* bare Co(0001), surface Co atom (bonded to H and 9 Co, and to Si of the adsorbate; 0.1 Å above the adsorbate-free surface's top heavy atom; one of 4 alike) beside intact adsorbed Si2H6, coverage 1.19 per nm²: PBEsol ΔSCF on r²SCAN+rVV10 geometries (remark: its lab check passed, but had no case like this; partly dissociated, with a bond stretched by over 18%; its calibration, in a metal, may not carry over; at best metastable, as a reacted form is lower; about the mean of a spin-split line) core-level Co 2p3/2 binding energy (from the Fermi level, calibrated to one measured line) 778.37 eV